First-principles data

a substrate-free HfO2 film with a thickness of 8 cation layers, cut parallel to the (110) plane of the polar Pca21 crystal (polar axis c, with 1 × (O replaced by 2 F) on each face per 36 Å² cell) was studied in LDA on r2SCAN+rVV10 geometries (remark: not checked against measurements), where its surface energy (mean of both faces, relative to the crystal and free HF and H2O at 0 K) equals 0.51 J/m2, its energy relative to the bulk monoclinic (P21/c) phase and free HF and H2O at 0 K equals 192.3 meV per cation, its energy of the crystal that it was cut from relative to the bulk monoclinic (P21/c) phase equals 48.6 meV per cation, its energy change from the bare film (per O replaced by 2 F, taking up HF and giving off H2O, negative if favorable) equals -3.116 eV and its magnitude of the difference between its faces' vacuum levels equals 0.01 eV.
a CoSi2(335) slab (fluorite structure, unreconstructed, terrace ending in a whole Si-Co-Si layer, vicinal to (111), third lowest-energy edge termination in PBEsol at midway chemical potentials, whose least coordinated atom is Co with 4 neighbours, with 1 fewer Si atom per period than the crystal and its terraces would have) was studied in RPBE on rescaled PBEsol geometries (remark: not checked against measurements), where its surface energy (chemical potentials midway between the pure elements' limits) equals 1.69 J/m2.
Within r2SCAN+rVV10//rev-vdW-DF2, a tetragonal Al3V(001) slab (I4/mmm, #139) (outer planes as cut: Al2/AlV/Al2/AlV at depths of 0.0/2.1/4.1/6.2 Å, axes: 3.8 × 3.8 × 8.3 Å) (remark: not checked against measurements) is found to have a surface energy (at mid-range chemical potentials) of 2.11 J/m2.
a substrate-free Hf0.5Zr0.5O2 film with a thickness of 5 cation layers, cut parallel to the (111) plane of the polar Pca21 crystal (polar axis c, Hf and Zr in alternate planes, at -1.5% biaxial strain, with 1 × (OH⁻ added on the positive face and H⁺ added on the negative face) per 44 Å² cell) was studied in one-shot HSE06 on r2SCAN+rVV10 orbitals and geometries (remark: not checked against measurements), where its surface energy (mean of both faces, relative to the equally strained crystal and free H2O at 0 K) equals 0.85 J/m2, its energy relative to the bulk monoclinic (P21/c) phase without strain and free H2O at 0 K equals 317.7 meV per cation, its energy of the equally strained crystal that it was cut from relative to the bulk monoclinic (P21/c) phase without strain equals 85.2 meV per cation and its energy change from the bare film (per pair of charges put on the faces, taking up H2O, negative if favorable) equals -2.110 eV.
a substrate-free ZrO2 film 8 cation layers thick, cut parallel to the (011) plane of the monoclinic P21/c crystal (with 2 × (O replaced by 2 F) on each face per 38 Å² cell) was studied in r2SCAN on r2SCAN+rVV10 geometries (remark: not checked against measurements), where its surface energy (mean of both faces, relative to the crystal and free HF and H2O at 0 K) equals -0.56 J/m2, its energy relative to the bulk monoclinic (P21/c) phase and free HF and H2O at 0 K equals -164.9 meV per cation, its energy change from the bare film (per O replaced by 2 F, taking up HF and giving off H2O, negative if favorable) equals -2.541 eV and its magnitude of the difference between its faces' vacuum levels equals 0.01 eV.
a substrate-free film of 3 cation layers cut parallel to (10-10) from a wurtzite-type GaN crystal (P63mc) (bare) was studied in r2SCAN on r2SCAN+rVV10 geometries (remark: not checked against measurements), where its surface energy (mean of both faces) equals 1.85 J/m2, its energy relative to the bulk wurtzite (P63mc) phase equals 634.6 meV per cation and its magnitude of the difference between its faces' vacuum levels equals 0.00 eV.
an unsupported 6-cation-layer slab model of the brookite TiO2 (001) surface (indexed on a 9.2 × 5.4 × 5.1 Å cell, with 2 NH3 taken up on each face per 50 Å² cell) was studied in PBEsol on r2SCAN+rVV10 geometries (remark: not checked against measurements), where its surface energy (mean of both faces, relative to the crystal and free NH3 at 0 K) equals 0.39 J/m2 and its energy change from the bare film (per NH3 taken up, negative if favorable) equals -1.009 eV.
Within r2SCAN+rVV10, free-standing α-Al2O3 in the corundum structure (R-3c, (10-10) slab, thickness = 12 cation layers) (indexed on a 4.8 × 4.8 × 13.0 Å cell, with 3 NH3 taken up on each face per 62 Å² cell) (remark: not checked against measurements) is found to have a surface energy (mean of both faces, relative to the crystal and free NH3 at 0 K) of 1.31 J/m2, an energy relative to the bulk α (corundum, R-3c) phase and free NH3 at 0 K of 209.7 meV per cation and an energy change from the bare film (per NH3 taken up, negative if favorable) of -1.729 eV.
Within r2SCAN on r2SCAN+rVV10 geometries, a free-standing (001) film of 6 cation layers cut from β (C2/m) Ga2O3 (indexed on a 12.2 × 3.0 × 5.8 Å cell, 2×1 cell, with 1 NH3 taken up on each face per 37 Å² cell) (remark: not checked against measurements) is found to have a surface energy (mean of both faces, relative to the crystal and free NH3 at 0 K) of 0.74 J/m2, an energy relative to the bulk β (C2/m) phase and free NH3 at 0 K of 142.9 meV per cation and an energy change from the bare film (per NH3 taken up, negative if favorable) of -2.036 eV.
Within r2SCAN+rVV10, a free-standing (110) film of 8 cation layers cut from cubic (fluorite, Fm-3m) CeO2 (with 1 × (O replaced by 2 Cl) on each face per 42 Å² cell) (remark: not checked against measurements) is found to have a surface energy (mean of both faces, relative to the crystal and free HCl and H2O at 0 K) of 0.56 J/m2, an energy relative to the bulk cubic (fluorite, Fm-3m) phase and free HCl and H2O at 0 K of 181.4 meV per cation, an energy change from the bare film (per O replaced by 2 Cl, taking up HCl and giving off H2O, negative if favorable) of -2.278 eV, a magnitude of the difference between its faces' vacuum levels of 0.00 eV and a change in ionisation energy from the bare film (from the bulk band edge, mean of both faces) of 3.14 eV.
Within RPBE//rev-vdW-DF2, an orthorhombic RhSi(102) slab (Pnma, #62) (outer planes as cut: Rh/Si/RhSi/Si at depths of 0.0/0.6/0.9/1.3 Å, axes: 5.6 × 3.1 × 6.4 Å) (remark: not checked against measurements) is found to have a surface energy of 1.81 J/m2.
Within r2SCAN+rVV10, a freestanding (110)-oriented film of GeO2 in the α-PbO2 structure (Pbcn, 3 cation layers thick) (indexed on a 4.3 × 5.3 × 4.8 Å cell, bare) (remark: not checked against measurements) is found to have a surface energy (mean of both faces) of 1.69 J/m2, an energy relative to the bulk rutile (P42/mnm) phase of 673.6 meV per cation, an energy of the crystal that it was cut from relative to the bulk rutile (P42/mnm) phase of 99.7 meV per cation and a magnitude of the difference between its faces' vacuum levels of 0.00 eV.
an orthorhombic NiSi(102) slab (Pnma, #62) (outer planes as cut: Si/Si/Ni/Si at depths of 0.0/0.1/0.3/0.4 Å, axes: 5.2 × 3.4 × 5.6 Å) was studied in RPBE//rev-vdW-DF2 (remark: not checked against measurements), where its surface energy (at mid-range chemical potentials) equals 2.00 J/m2.